Simulation summary

| compound | symmetry | case | method | result |
|---|---|---|---|---|
| Mg3SnO | Pm-3m | on the lattice of Mg3GeO | WC | lowest Γ-point phonon frequency excluding acoustic modes (imaginary reported as negative) 185.2 cm-1 |
| Ge2Sn4Se5Te | P3m1 | - | MACE-MPA-0 (machine-learned potential) | lowest Γ-point phonon frequency excluding acoustic modes (imaginary reported as negative) 24.44 cm-1 |
| W3MoS3Se5 | P3m1 | - | PET-MAD-S 1.6+D3(BJ) (machine-learned potential) | lowest Γ-point phonon frequency excluding acoustic modes (imaginary reported as negative) 12.91 cm-1 |
| CuCs5SbAs | R3m | - | GGA-PBEsol | lowest Γ-point phonon frequency excluding acoustic modes (imaginary reported as negative) 30.19 cm-1 |
| MgGeN2 (magnesium germanium nitride) | I-42d | - | PET-OMat-S (machine-learned potential) | lowest Γ-point phonon frequency excluding acoustic modes (imaginary reported as negative) 245.2 cm-1; Tr(κL)/3 at 300 K 52.53 W/(m·K); phonon thermal conductivity κph in the plane normal to c at 300 K 52.23 W/(m·K); κL,c(300 K) 53.12 W/(m·K); average lattice thermal conductivity of the isotopically pure crystal at 300 K 57.96 W/(m·K) |
| SnLiCsBr4Cl2 | C2 | - | GGA-PBEsol | lowest Γ-point phonon frequency excluding acoustic modes (imaginary reported as negative) 28.38 cm-1; orientationally averaged electronic relative permittivity εr,∞ 3.046; directionally averaged long-wavelength refractive index 1.745 |
| ordered Mg0.4Cd0.6S0.6Se0.4 | R3m | - | PET-MAD-S 1.6+D3(BJ) (machine-learned potential) | lowest Γ-point phonon frequency excluding acoustic modes (imaginary reported as negative) 26.99 cm-1 |
| Zn3RbCs2H9 | R-3m | - | MACE-MPA-0 (machine-learned potential) | lowest Γ-point phonon frequency excluding acoustic modes (imaginary reported as negative) -686.3 cm-1 |